Relaxed structures from a DFT study of Al substituting for Ni at the coincidence interface of Si-terminated NiSi2(111) with Ta-terminated WC-type TaN(0001)

They can include metastable forms and reference structures, such as a clean host or a free molecule. Learned potentials proposed many of the starting structures, and made any amorphous part.

A periodic cell (AlN36Ni34Si70Ta48), relaxed in r2SCAN with the first 45 atoms held:
189
Lattice="9.52 3.2978 0 -7.616 6.5957 0 0 0 26.9676" pbc="T T T"
Si 3.81 4.396 0.139
N -1.902 5.495 21.661
N 4.791 1.666 21.769
N 1.925 2.19 21.811
N -0.964 2.732 21.757
N 6.663 3.867 21.811
N 0.955 4.912 21.769
N -4.764 6.065 21.757
N -7.614 6.595 21.839
N 5.684 6.611 21.769
N 2.842 7.132 21.811
N 0.023 7.69 21.757
N 3.81 4.396 21.869
Ta -2.245 3.911 23.131
Ta -0.358 5.991 23.131
Ta -3.103 6.585 23.131
Ta 6.404 2.234 23.228
Ta 0.64 3.231 23.228
Ta 4.386 7.724 23.228
Ta -1.256 1.156 23.312
Ta -5.983 7.106 23.312
Ta 1.533 8.225 23.312
Ta 3.572 2.708 23.351
Ta 5.392 5.034 23.351
Ta 2.467 5.447 23.351
Si -1.953 3.098 25.421
Si 5.538 3.337 25.393
Si 2.029 3.43 25.393
Si 3.864 6.422 25.393
Si -7.614 6.595 25.382
Si -3.953 6.738 25.421
Si 0.2 6.65 25.421
Ni -1.902 5.495 25.767
Ni 0.037 2.178 26.053
Ni -5.744 5.476 26.053
Ni 0.002 8.833 26.053
Ni 3.757 2.24 26.371
Ni 5.704 5.428 26.371
Ni 1.97 5.52 26.371
Si -3.798 4.416 26.811
Si -0.019 4.393 26.811
Si -1.889 7.677 26.811
Si 1.878 1.098 26.934
Si 7.633 4.372 26.934
Si 1.92 7.719 26.934
Si -1.904 5.514 1.29
Si -0.005 2.214 1.433
Si -5.72 5.519 1.432
Si 0.003 8.813 1.432
Si 3.799 2.237 1.624
Si 1.92 5.513 1.623
Si 5.692 5.506 1.621
Ni -0.049 4.4 2.231
Ni -3.807 4.475 2.223
Ni -1.861 7.688 2.226
Ni 1.866 1.101 2.294
Ni 7.643 4.405 2.287
Ni 1.897 7.756 2.294
Ni 3.805 4.421 2.442
Si -1.934 3.328 3.033
Si -3.795 6.647 3.036
Si 0.007 6.6 3.046
Si -0.01 0.029 3.091
Si 1.871 3.316 3.059
Si 5.731 3.302 3.055
Si 3.813 6.652 3.053
Si 1.881 1.14 4.613
Si -0.041 4.426 4.578
Si 7.609 4.442 4.606
Si -3.816 4.49 4.57
Si -1.874 7.723 4.573
Si 1.889 7.755 4.615
Si 3.797 4.446 4.687
Ni -0.025 0.056 5.419
Ni -1.965 3.349 5.362
Ni 1.875 3.344 5.373
Ni 5.71 3.329 5.368
Ni 0.016 6.606 5.387
Ni -3.792 6.699 5.369
Ni 3.808 6.669 5.361
Si -0.04 2.281 6.125
Si -5.694 5.567 6.103
Si -0.027 8.818 6.142
Si 3.795 2.281 6.197
Si 1.919 5.541 6.18
Si 5.682 5.536 6.174
Si -1.919 5.551 6.174
Si -0.033 0.079 7.709
Si 5.679 3.346 7.705
Si -1.951 3.392 7.712
Si 1.884 3.391 7.709
Si -0.025 6.631 7.739
Si -3.787 6.695 7.72
Si 3.813 6.672 7.694
Ni -0.024 2.327 8.397
Ni -5.703 5.577 8.364
Ni -0.066 8.844 8.425
Ni 3.793 2.327 8.542
Ni 5.66 5.544 8.499
Ni -1.93 5.566 8.478
Ni 1.929 5.553 8.505
Si 1.874 1.165 9.126
Si 1.883 7.795 9.128
Si 7.627 4.478 9.159
Si -3.8 4.478 9.363
Si -0.051 4.535 9.398
Si 3.791 4.492 9.434
Si -1.953 7.702 9.418
Si 0.033 2.317 10.669
Si -5.671 5.567 10.691
Si -0.055 8.886 10.718
Si 5.728 5.479 10.823
Si 3.812 2.353 10.897
Si 1.936 5.586 10.86
Ni 1.828 1.163 11.35
Ni 7.711 4.44 11.393
Ni 1.902 7.875 11.351
Ni 0.169 4.465 11.746
Ni -1.966 7.883 11.792
Ni 3.82 4.527 11.904
Al -3.768 4.186 12.217
Si 0.017 0.08 12.331
Si -4.105 6.836 12.347
Si 1.965 3.208 12.431
Si -1.749 5.591 12.444
Si 0.149 7.09 12.429
Si 5.881 3.5 12.452
Si -1.344 2.965 12.569
Si 3.394 6.764 12.57
Ta 1.616 0.598 14.436
Ta 1.637 8.192 14.433
Ta 8.217 4.375 14.461
Ta 3.541 2.77 14.555
Ta 0.589 3.293 14.589
Ta -2.291 3.872 14.643
Ta -5.063 4.423 14.631
Ta 5.349 4.952 14.579
Ta 2.537 5.414 14.594
Ta -0.274 5.973 14.631
Ta -3.124 6.618 14.602
Ta -1.244 8.735 14.571
N -7.608 6.589 15.924
N 4.773 1.652 16.044
N 1.917 2.205 15.99
N -0.976 2.717 16.022
N 6.645 3.829 15.989
N 3.815 4.38 16.048
N -4.756 6.075 16.022
N 2.864 7.115 16.012
N 0.04 7.671 16.012
N 0.968 4.918 16.075
N -1.893 5.489 16.081
N 5.697 6.58 16.076
Ta 8.252 4.379 17.43
Ta -6.031 7.144 17.427
Ta 1.598 8.24 17.429
Ta 3.494 2.74 17.467
Ta 0.636 3.278 17.464
Ta -2.222 3.831 17.478
Ta 5.397 4.932 17.475
Ta 2.546 5.486 17.481
Ta -0.304 6.036 17.474
Ta -3.171 6.596 17.466
Ta 4.439 7.693 17.474
Ta -1.256 8.787 17.454
N 4.766 1.656 18.902
N 1.911 2.186 18.905
N -0.948 2.724 18.898
N 6.671 3.844 18.906
N 3.812 4.388 18.928
N 0.966 4.931 18.911
N -1.901 5.492 18.89
N -4.77 6.05 18.896
N 5.702 6.583 18.911
N 2.852 7.14 18.911
N 0.017 7.698 18.894
N 1.908 9.888 18.891
Ta 6.359 2.206 20.349
Ta -2.226 3.834 20.32
Ta -0.302 6.041 20.319
Ta -3.175 6.604 20.317
Ta 1.586 0.55 20.361
Ta 3.498 2.749 20.383
Ta 0.643 3.279 20.352
Ta 8.252 4.388 20.361
Ta 5.39 4.943 20.386
Ta 2.544 5.485 20.387
Ta 4.43 7.694 20.354
Ta 1.594 8.243 20.361

A periodic cell (AlN36Ni34Si70Ta48), relaxed in r2SCAN with the first 45 atoms held:
189
Lattice="9.52 3.2978 0 -7.616 6.5957 0 0 0 26.9676" pbc="T T T"
Si 3.81 4.396 0.139
N -1.902 5.495 21.661
N 4.791 1.666 21.769
N 1.925 2.19 21.811
N -0.964 2.732 21.757
N 6.663 3.867 21.811
N 0.955 4.912 21.769
N -4.764 6.065 21.757
N -7.614 6.595 21.839
N 5.684 6.611 21.769
N 2.842 7.132 21.811
N 0.023 7.69 21.757
N 3.81 4.396 21.869
Ta -2.245 3.911 23.131
Ta -0.358 5.991 23.131
Ta -3.103 6.585 23.131
Ta 6.404 2.234 23.228
Ta 0.64 3.231 23.228
Ta 4.386 7.724 23.228
Ta -1.256 1.156 23.312
Ta -5.983 7.106 23.312
Ta 1.533 8.225 23.312
Ta 3.572 2.708 23.351
Ta 5.392 5.034 23.351
Ta 2.467 5.447 23.351
Si -1.953 3.098 25.421
Si 5.538 3.337 25.393
Si 2.029 3.43 25.393
Si 3.864 6.422 25.393
Si -7.614 6.595 25.382
Si -3.953 6.738 25.421
Si 0.2 6.65 25.421
Ni -1.902 5.495 25.767
Ni 0.037 2.178 26.053
Ni -5.744 5.476 26.053
Ni 0.002 8.833 26.053
Ni 3.757 2.24 26.371
Ni 5.704 5.428 26.371
Ni 1.97 5.52 26.371
Si -3.798 4.416 26.811
Si -0.019 4.393 26.811
Si -1.889 7.677 26.811
Si 1.878 1.098 26.934
Si 7.633 4.372 26.934
Si 1.92 7.719 26.934
Si -1.902 5.496 1.288
Si 0 2.194 1.431
Si -5.714 5.499 1.431
Si 0.006 8.794 1.431
Si 3.802 2.215 1.622
Si 1.925 5.493 1.622
Si 5.701 5.48 1.622
Ni -3.8 4.447 2.217
Ni -0.045 4.377 2.22
Ni -1.861 7.665 2.22
Ni 1.87 1.076 2.294
Ni 7.656 4.378 2.293
Ni 1.902 7.736 2.294
Ni 3.81 4.396 2.44
Si -1.925 3.301 3.031
Si 1.875 3.289 3.05
Si 5.737 3.275 3.049
Si -3.792 6.614 3.03
Si 0.011 6.574 3.032
Si 3.819 6.627 3.049
Si -7.614 6.595 3.108
Si 1.896 1.09 4.615
Si -3.804 4.434 4.564
Si -0.028 4.38 4.566
Si 7.634 4.393 4.614
Si -1.87 7.677 4.566
Si 1.904 7.71 4.615
Si 3.811 4.397 4.685
Ni 0.002 0 5.446
Ni -1.945 3.299 5.357
Ni 1.886 3.296 5.356
Ni 5.729 3.282 5.355
Ni -3.783 6.634 5.356
Ni 0.024 6.558 5.358
Ni 3.819 6.617 5.355
Si -0.018 2.234 6.133
Si -5.669 5.499 6.132
Si -0.016 8.759 6.134
Si 3.81 2.222 6.168
Si -1.901 5.497 6.169
Si 1.928 5.488 6.169
Si 5.696 5.485 6.169
Si -1.927 3.327 7.708
Si 1.9 3.323 7.697
Si 5.699 3.28 7.697
Si -7.612 6.596 7.731
Si -3.765 6.605 7.708
Si -0.007 6.558 7.71
Si 3.837 6.591 7.696
Ni -0.002 2.263 8.407
Ni -5.649 5.471 8.407
Ni -0.05 8.758 8.409
Ni 3.812 2.236 8.482
Ni -1.9 5.497 8.474
Ni 1.942 5.479 8.484
Ni 5.683 5.479 8.484
Si 1.898 1.082 9.115
Si 7.641 4.399 9.116
Si 1.897 7.714 9.116
Si -3.723 4.394 9.429
Si -0.033 4.469 9.427
Si -1.945 7.627 9.428
Si 3.812 4.397 9.485
Si 0.068 2.26 10.704
Si -5.688 5.408 10.706
Si -0.084 8.821 10.706
Si 3.774 2.15 10.828
Si 5.774 5.491 10.829
Si 1.884 5.552 10.829
Ni 1.839 0.985 11.332
Ni 7.751 4.396 11.333
Ni 1.841 7.811 11.333
Ni -3.896 4.24 11.838
Ni 0.186 4.397 11.835
Ni -1.994 7.853 11.836
Al 3.81 4.396 12.213
Si -7.614 6.595 12.303
Si -1.635 3.021 12.384
Si -4.176 6.507 12.381
Si 0.109 6.966 12.384
Si 1.882 2.848 12.536
Si 6.115 3.502 12.537
Si -1.9 5.496 12.466
Si 3.434 6.841 12.536
Ta 1.606 0.617 14.421
Ta 8.185 4.377 14.421
Ta 1.639 8.195 14.421
Ta 3.527 2.771 14.599
Ta 0.557 3.324 14.605
Ta -2.293 3.859 14.626
Ta -5.013 4.452 14.605
Ta 5.358 4.964 14.598
Ta 2.543 5.454 14.598
Ta -0.29 5.976 14.627
Ta -3.124 6.651 14.626
Ta -1.252 8.712 14.605
N -7.614 6.595 15.912
N 1.9 2.216 15.994
N -0.986 2.725 16.023
N 6.653 3.832 15.993
N -4.76 6.087 16.024
N 2.877 7.14 15.993
N 0.039 7.674 16.023
N 4.768 1.664 16.08
N 3.81 4.396 16.057
N 0.965 4.933 16.08
N -1.902 5.496 16.075
N 5.698 6.592 16.08
Ta 1.579 0.556 17.424
Ta 8.251 4.384 17.423
Ta 1.6 8.248 17.423
Ta 3.489 2.75 17.48
Ta 0.631 3.287 17.467
Ta -2.225 3.84 17.475
Ta -5.081 4.406 17.467
Ta 5.396 4.942 17.48
Ta 2.545 5.497 17.48
Ta -0.307 6.044 17.475
Ta -3.175 6.603 17.475
Ta -1.256 8.794 17.467
N 4.764 1.662 18.912
N 1.907 2.191 18.909
N -0.951 2.729 18.897
N 6.671 3.851 18.909
N 3.81 4.396 18.932
N 0.965 4.937 18.912
N -1.902 5.496 18.893
N -4.773 6.054 18.897
N -7.614 6.595 18.889
N 5.701 6.59 18.911
N 2.852 7.147 18.909
N 0.018 7.703 18.897
Ta -2.227 3.837 20.319
Ta -0.303 6.044 20.319
Ta -3.176 6.606 20.319
Ta 1.584 0.552 20.36
Ta 6.359 2.209 20.352
Ta 3.497 2.753 20.387
Ta 0.642 3.282 20.352
Ta 8.252 4.391 20.36
Ta 5.389 4.947 20.387
Ta 2.543 5.489 20.387
Ta 4.429 7.697 20.352
Ta 1.594 8.246 20.36

A periodic cell (AlN36Ni34Si70Ta48), relaxed in r2SCAN with the first 45 atoms held:
189
Lattice="9.52 3.2978 0 -7.616 6.5957 0 0 0 26.9676" pbc="T T T"
Si 3.81 4.396 0.139
N -1.902 5.495 21.661
N 4.791 1.666 21.769
N 1.925 2.19 21.811
N -0.964 2.732 21.757
N 6.663 3.867 21.811
N 0.955 4.912 21.769
N -4.764 6.065 21.757
N -7.614 6.595 21.839
N 5.684 6.611 21.769
N 2.842 7.132 21.811
N 0.023 7.69 21.757
N 3.81 4.396 21.869
Ta -2.245 3.911 23.131
Ta -0.358 5.991 23.131
Ta -3.103 6.585 23.131
Ta 6.404 2.234 23.228
Ta 0.64 3.231 23.228
Ta 4.386 7.724 23.228
Ta -1.256 1.156 23.312
Ta -5.983 7.106 23.312
Ta 1.533 8.225 23.312
Ta 3.572 2.708 23.351
Ta 5.392 5.034 23.351
Ta 2.467 5.447 23.351
Si -1.953 3.098 25.421
Si 5.538 3.337 25.393
Si 2.029 3.43 25.393
Si 3.864 6.422 25.393
Si -7.614 6.595 25.382
Si -3.953 6.738 25.421
Si 0.2 6.65 25.421
Ni -1.902 5.495 25.767
Ni 0.037 2.178 26.053
Ni -5.744 5.476 26.053
Ni 0.002 8.833 26.053
Ni 3.757 2.24 26.371
Ni 5.704 5.428 26.371
Ni 1.97 5.52 26.371
Si -3.798 4.416 26.811
Si -0.019 4.393 26.811
Si -1.889 7.677 26.811
Si 1.878 1.098 26.934
Si 7.633 4.372 26.934
Si 1.92 7.719 26.934
Si -1.887 5.493 1.289
Si 0.019 2.189 1.429
Si -5.692 5.497 1.43
Si 0.028 8.79 1.429
Si 3.827 2.217 1.618
Si 1.945 5.491 1.621
Si 5.719 5.476 1.62
Ni -3.779 4.44 2.222
Ni -0.023 4.37 2.214
Ni -1.839 7.664 2.218
Ni 1.904 1.08 2.283
Ni 7.676 4.371 2.283
Ni 1.933 7.732 2.298
Ni 3.828 4.395 2.444
Si -1.897 3.292 3.024
Si 5.761 3.275 3.046
Si -3.765 6.608 3.023
Si 0.038 6.567 3.017
Si 1.898 3.286 3.054
Si -7.579 6.6 3.085
Si 3.849 6.621 3.063
Si 1.959 1.091 4.599
Si -3.759 4.419 4.566
Si 0.013 4.374 4.556
Si 7.684 4.387 4.597
Si -1.823 7.675 4.559
Si 1.962 7.708 4.614
Si 3.85 4.391 4.689
Ni -1.89 3.283 5.345
Ni 0.074 6.556 5.337
Ni 1.917 3.289 5.371
Ni 5.773 3.285 5.355
Ni -7.54 6.614 5.408
Ni -3.724 6.621 5.352
Ni 3.872 6.601 5.39
Si 3.857 2.211 6.131
Si -5.618 5.503 6.121
Si -1.839 5.479 6.15
Si 0.058 8.77 6.071
Si 0.023 2.223 6.168
Si 1.965 5.482 6.164
Si 5.77 5.477 6.183
Si -1.852 3.302 7.694
Si 1.94 3.315 7.706
Si 5.78 3.274 7.689
Si -7.52 6.612 7.694
Si -3.687 6.578 7.696
Si 0.065 6.559 7.676
Si 3.919 6.557 7.724
Ni 0.079 8.776 8.313
Ni 3.864 2.209 8.421
Ni -5.568 5.446 8.393
Ni -1.806 5.475 8.447
Ni 0.06 2.248 8.485
Ni 1.978 5.48 8.489
Ni 5.799 5.455 8.527
Si 1.955 1.049 9.136
Si 1.988 7.7 9.113
Si 3.858 4.389 9.303
Si 7.722 4.385 9.277
Si -1.818 7.645 9.275
Si -3.622 4.397 9.404
Si 0.027 4.474 9.48
Si 0.156 8.854 10.544
Si 3.76 2.146 10.685
Si -5.588 5.424 10.66
Si 0.019 2.318 10.812
Si 1.863 5.576 10.845
Si 5.717 5.492 10.859
Ni 1.828 1.033 11.391
Ni 1.984 7.834 11.356
Ni -1.702 7.982 11.519
Ni 3.726 4.548 11.596
Ni -3.687 4.272 11.789
Ni 0.222 4.508 12.083
Al 6.938 3.746 12.243
Si -1.731 2.879 12.287
Si 0.005 0.029 12.382
Si -1.97 5.779 12.426
Si 3.7 6.699 12.382
Si 0.211 6.964 12.366
Si 2.086 3.045 12.495
Si -4.442 6.272 12.597
Si 4.709 2.836 12.715
Ta 1.6 8.203 14.441
Ta 1.579 0.559 14.507
Ta 8.227 4.413 14.508
Ta 5.349 4.943 14.537
Ta 2.536 5.458 14.516
Ta 0.593 3.302 14.586
Ta -2.267 3.868 14.566
Ta -5.041 4.411 14.584
Ta -0.323 5.994 14.606
Ta -1.259 8.777 14.555
Ta 3.43 2.758 14.742
Ta -3.142 6.648 14.655
N -0.991 2.745 16.022
N 6.637 3.842 15.996
N 0.953 4.927 16.042
N -4.774 6.07 16.034
N 5.705 6.579 16.037
N 2.853 7.123 15.974
N 0.02 7.691 16.001
N 1.905 9.88 15.966
N 4.764 1.67 16.088
N 1.851 2.197 16.07
N 3.808 4.427 16.052
N -1.917 5.494 16.062
Ta 8.241 4.389 17.442
Ta 1.588 8.243 17.429
Ta 1.568 0.547 17.458
Ta 6.352 2.203 17.462
Ta 3.481 2.755 17.516
Ta 0.619 3.294 17.473
Ta -2.234 3.841 17.459
Ta 5.389 4.949 17.467
Ta 2.535 5.501 17.463
Ta -0.315 6.046 17.46
Ta -3.181 6.602 17.483
Ta 4.433 7.696 17.457
N 4.763 1.661 18.918
N 1.897 2.193 18.925
N -0.96 2.735 18.899
N 6.662 3.853 18.909
N 3.805 4.405 18.933
N 0.958 4.942 18.904
N -1.906 5.494 18.887
N -4.777 6.048 18.903
N 5.697 6.591 18.903
N 2.846 7.144 18.904
N 0.01 7.702 18.893
N 1.897 9.89 18.902
Ta -2.231 3.838 20.316
Ta -0.307 6.044 20.316
Ta -3.178 6.605 20.322
Ta 1.581 0.551 20.371
Ta 6.357 2.21 20.353
Ta 3.495 2.755 20.394
Ta 0.637 3.285 20.356
Ta 8.247 4.392 20.365
Ta 5.387 4.948 20.385
Ta 2.54 5.49 20.384
Ta 4.427 7.696 20.351
Ta 1.59 8.244 20.362

A slab (AlN36Ni34Si70Ta48), relaxed in r2SCAN with the first 45 atoms held:
189
Lattice="9.52 3.2978 0 -7.616 6.5957 0 0 0 37.73" pbc="T T F"
N -1.901 5.497 13.609
N 4.792 1.668 13.718
N -0.963 2.733 13.705
N 0.956 4.913 13.718
N -4.764 6.067 13.705
N 5.685 6.612 13.718
N 0.023 7.691 13.705
N 0.003 0 13.788
N 1.926 2.192 13.76
N 6.664 3.868 13.76
N 3.811 4.398 13.818
N 2.843 7.133 13.76
Ta -2.244 3.912 15.079
Ta -0.357 5.992 15.079
Ta -3.102 6.586 15.079
Ta 6.405 2.235 15.177
Ta 0.641 3.232 15.177
Ta 4.386 7.726 15.177
Ta -1.255 1.158 15.26
Ta 3.573 2.709 15.299
Ta 5.392 5.036 15.299
Ta 2.468 5.448 15.299
Ta -5.982 7.107 15.26
Ta 1.534 8.226 15.26
Si 0.003 0 17.331
Si 5.538 3.339 17.341
Si 2.03 3.431 17.341
Si 3.864 6.423 17.341
Si -1.952 3.1 17.37
Si -3.952 6.74 17.37
Si 0.2 6.652 17.37
Ni -1.901 5.497 17.716
Ni 0.037 2.179 18.001
Ni -5.744 5.477 18.001
Ni 0.003 8.835 18.001
Ni 3.757 2.242 18.319
Ni 5.705 5.429 18.319
Ni 1.97 5.522 18.319
Si -3.797 4.417 18.76
Si -0.018 4.395 18.76
Si -1.888 7.679 18.76
Si 1.878 1.1 18.882
Si 7.633 4.373 18.882
Si 1.921 7.72 18.882
Si 3.811 4.398 19.055
Al 0.326 9.338 4.434
Ta 1.592 0.552 6.501
Ta -1.259 1.14 6.509
Ta 6.309 2.187 6.507
Ta 3.485 2.743 6.507
Ta 0.635 3.308 6.503
Ta -2.213 3.856 6.496
Ta 5.394 4.949 6.503
Ta 2.553 5.494 6.507
Ta -0.313 6.044 6.492
Ta -3.183 6.6 6.496
Ta 4.45 7.686 6.502
Ta 1.624 8.217 6.511
N 0.011 0.004 7.976
N 4.75 1.65 7.979
N 1.912 2.2 7.976
N -0.946 2.759 7.979
N 6.659 3.855 7.975
N 3.808 4.401 7.979
N 0.957 4.942 7.97
N -1.901 5.493 7.961
N -4.756 6.049 7.97
N 5.708 6.596 7.971
N 2.867 7.137 7.985
N 0.003 7.69 7.969
Ta 1.589 0.551 9.402
Ta -1.267 1.098 9.402
Ta 6.351 2.203 9.397
Ta 3.494 2.752 9.408
Ta 0.64 3.296 9.398
Ta -2.221 3.846 9.385
Ta -5.077 4.398 9.398
Ta 5.395 4.947 9.406
Ta 2.542 5.495 9.408
Ta -0.312 6.046 9.383
Ta -3.171 6.598 9.385
Ta 1.59 8.247 9.403
N 4.764 1.659 10.844
N -0.948 2.742 10.842
N 0.962 4.942 10.843
N -1.901 5.497 10.818
N -4.764 6.05 10.841
N 5.706 6.593 10.844
N 0.008 7.701 10.841
N 0.002 0.001 10.86
N 1.912 2.197 10.857
N 6.666 3.853 10.857
N 3.811 4.398 10.868
N 2.855 7.143 10.858
Ta 1.588 0.554 12.315
Ta 6.357 2.21 12.295
Ta 3.499 2.755 12.328
Ta 0.643 3.287 12.296
Ta -2.226 3.84 12.257
Ta 8.251 4.394 12.314
Ta 5.39 4.949 12.328
Ta 2.543 5.49 12.328
Ta -0.304 6.044 12.256
Ta -3.173 6.607 12.257
Ta 4.433 7.697 12.296
Ta 1.593 8.245 12.315
Si -1.898 5.497 20.215
Si 0.003 2.196 20.357
Si -5.709 5.499 20.357
Si 0.008 8.795 20.356
Si 3.806 2.221 20.546
Si 1.932 5.494 20.546
Si 5.703 5.477 20.546
Ni -3.795 4.439 21.145
Ni -0.034 4.382 21.149
Ni -1.864 7.668 21.149
Ni 1.877 1.08 21.218
Ni 7.655 4.377 21.221
Ni 1.907 7.734 21.221
Ni 3.812 4.396 21.386
Si -1.915 3.3 21.966
Si 1.875 3.287 21.999
Si 5.742 3.274 22.001
Si -7.609 6.596 22.038
Si -3.792 6.607 21.965
Si 0.01 6.579 21.971
Si 3.821 6.63 21.995
Si 1.9 1.087 23.547
Si -3.796 4.422 23.5
Si -0.017 4.388 23.506
Si -1.877 7.682 23.506
Si 3.814 4.399 23.642
Si 7.645 4.39 23.551
Si 1.903 7.713 23.552
Ni -1.916 3.296 24.302
Ni 1.879 3.288 24.331
Ni 5.74 3.283 24.334
Ni -3.791 6.613 24.302
Ni 0.011 6.577 24.316
Ni 3.82 6.631 24.32
Ni -7.601 6.596 24.379
Si -0.019 2.203 25.123
Si 3.81 2.201 25.101
Si -5.685 5.51 25.128
Si -1.907 5.491 25.103
Si 1.916 5.499 25.102
Si 5.712 5.503 25.108
Si 0.013 8.778 25.116
Si -1.907 3.301 26.642
Si -3.8 6.598 26.642
Si 1.896 3.296 26.666
Si 5.724 3.298 26.669
Si -7.603 6.593 26.692
Si -0.003 6.587 26.656
Si 3.817 6.61 26.655
Ni -0.005 2.201 27.444
Ni 3.81 2.204 27.422
Ni -1.916 5.487 27.436
Ni 1.908 5.498 27.422
Ni 5.714 5.511 27.439
Ni 0.007 8.783 27.434
Ni -5.681 5.496 27.46
Si 1.903 1.103 28.211
Si 0 4.406 28.207
Si 3.814 4.397 28.203
Si 7.608 4.393 28.208
Si -1.902 7.686 28.202
Si 1.919 7.7 28.207
Si -3.801 4.394 28.359
Si -0.015 2.197 29.815
Si 3.822 2.184 29.804
Si -5.586 5.441 29.848
Si -2.008 5.421 29.834
Si 1.916 5.51 29.803
Si 5.711 5.618 29.835
Si 0.006 8.787 29.792
Ni 1.914 1.093 30.486
Ni -0.008 4.399 30.481
Ni 3.818 4.406 30.478
Ni 7.584 4.401 30.484
Ni -1.893 7.654 30.478
Ni 1.94 7.719 30.481
Si -0.017 0.022 31.19
Si -1.948 3.326 31.218
Si 1.909 3.302 31.204
Si 5.705 3.261 31.187
Si -3.804 6.541 31.222
Si 0.04 6.604 31.191
Si 3.871 6.623 31.213
